(110) Bi12TiO20 surface (No. 197), outermost layer a half-occupied layer of Bi, subsurface 3 O; r²SCAN; filled surface-state position with respect to the VB maximum 0.12 eV; azimuthally averaged tensile surface stress -0.1 N/m
(110) Ag3BiSe4 surface (No. 12), outermost layer a half-occupied layer of Ag, subsurface 2 Se; r²SCAN; surface formation energy 0.38 J/m2
(010) Sc6GeS5 surface (No. 12), outermost layer Sc2S2, subsurface Sc2GeS; r²SCAN; surface formation energy 1.11 J/m2
zinc-blende SiGe, H at an interstitial site adjacent to F at an interstitial site, an ordered alloy; HSE; net spin magnetic moment m_s at defect charge 0 0 μ_B
(001) K3HSe2O8 surface (No. 15), outermost layer a half-occupied layer of K, subsurface K and 2 O, from the bulk band edges; HSE; ionization energy 6.91 eV
VCrWO6 (No. 136), chemically disordered alloy; HSE; calculated bandgap 2.21 eV
Hg2P2O7·2H2O (No. 2), In-on-Hg substitution, site 2i at 0.26 0.64 0.26, in equilibrium with the phases into which the crystal would decompose; r2SCAN with HSE06 band edges (remark: further charges may be stable); formation energy ΔE_f with the Fermi level at the center of the bandgap 0.13 eV
BiInO3 (Pnma), Bi vacancy; r2SCAN with HSE06 band edges (remark: further charges may be stable; The perfect crystal gains by a distortion that a defect or a carrier set off in another calculation, so it is probably unstable at 0 K, and these numbers are for the undistorted form); (-1/+1) CTL above the VBM 0.83 eV; (-1/+1) CTL below the CBM 2.86 eV; (-3/-1) CTL above the VBM 0.93 eV; (-3/-1) CTL below the CBM 2.76 eV
orthorhombic Ca2Si, Si self-interstitial, in the growth that favours it most; r2SCAN with HSE06 band edges; formation energy ΔE_f with the Fermi level at the center of the bandgap 2.06 eV
Sr2BiV3O11 (No. 2), vanadium-on-Bi antisite; HSE; (+1/+2) CTL above the VBM 1.06 eV; (+1/+2) CTL below the CBM 2.98 eV; (0/+1) CTL above the VBM 1.82 eV; (0/+1) CTL below the CBM 2.23 eV; (-1/0) CTL above the VBM 3.48 eV; (-1/0) CTL below the CBM 0.56 eV
Mg6TiO8 (No. 225), Mg vacancy; r2SCAN with HSE06 band edges; unpaired-spin count for q = -1 1; unpaired-spin count for q = -2 0.00
(10-1) C5H10CuO6 surface (No. 4), outermost layer H (out of H3O4), subsurface H2O4 (out of H3O4) and H; r2SCAN+rVV10; vertical relaxation of surface hydrogen (negative towards the centre of the slab) -0.13 Å
Cd5TeS4 (No. 119), N-on-Te substitution; r2SCAN+rVV10 with HSE06 band edges (remark: further charges may be stable); unpaired-spin count for q = 0 1; unpaired-spin count for q = -1 0.00
(001) MgHgCd2Se4 surface (No. 121), outermost layer a half-occupied layer of Cd, subsurface 2 Se; r2SCAN+rVV10; azimuthally averaged tensile surface stress 0.0 N/m
Cu2HgGeSeS3 (No. 8), Se vacancy, in the growth that favours it most; r2SCAN with HSE06 band edges; defect formation energy at the valence band maximum (q = 0) 0.97 eV; defect formation energy at the valence band maximum (q = -2) 2.79 eV
Mg2InSbN4 (No. 31), Sb vacancy; r2SCAN with HSE06 band edges (remark: further charges may be stable); E_ZPL (electron capture, initial charge +3) 1.27 eV; lattice reorganization energy λ (e⁻ capture, initial q = +3) 0.72 eV; average vibrational quantum for electron capture by a centre of charge +3 29 meV; lower bound on the Huang–Rhys factor S for electron capture in charge state +3 25.1; classical nonradiative multiphonon (NMP) barrier for electron capture in charge state +3 0.10 eV; emission peak energy for radiative electron capture in charge state +3 0.55 eV